With PBEsol on r2SCAN+rVV10 geometries, we obtain for a free-standing (201) film of 8 cation layers cut from antipolar orthorhombic (Pbca) Hf0.5Zr0.5O2 (indexed on a 10.0 × 5.2 × 5.1 Å cell, Hf and Zr in alternate planes, with 3 H2O taken up on each face per 75 Å² cell) (remark: the same calculation in r2SCAN+rVV10 missed its lab check) an E_surf (mean of both faces, relative to the crystal and free H2O at 0 K) of 0.45 J/m2 and an E_ads per H₂O on the clean slab (negative if exothermic) of -1.671 eV.
Calculations on a free-standing (010) film of 2 cation layers cut from polar orthorhombic (Pca21) HfO2 (polar axis c, with 2 × (O replaced by 2 F) on each face per 26 Å² cell) with LDA on r2SCAN+rVV10 geometries (remark: not checked against measurements; it may have no barrier to the lower form; only metastable) yield an E_surf (mean of both faces, relative to the crystal and free HF and H2O at 0 K) of -0.93 J/m2 and an energy above the monoclinic bulk (space group P21/c), with HF and H₂O referenced to the free molecules at 0 K of -711.3 meV per cation.